Calculated properties

Compound & Symmetry & Theory & Cell volume per atom [Å^3/atom] \\
\hline
BiAuBa$_2$ & Fm$\bar{3}$m & r2SCAN+rVV10 & 35.5 \\
Sr2GeSi7O18 & P1 & DFT (r2SCAN) & 13.9 \\
WTeO$_6$ & Imma & r2SCAN+U & 16.3 \\
Sn$_9$PtCs$_4$ & P2/c & r2SCAN+rVV10 & 44.3 \\